With PBE+D3, we obtain for matlockite-type BaClF a formation energy from the elements of -3.42 eV/atom.

Experiment gives Fe2Ca3Si3O12 (Ia-3d) a formation enthalpy of -5761.6 kJ/mol, or -2.9857 eV/atom (andradite, 298 K). Calculations on Fe₂Ca₃Si₃O₁₂ [Ia3̄d] with r²SCAN+rVV10 yield a formation energy from the elements of -2.94 eV/atom.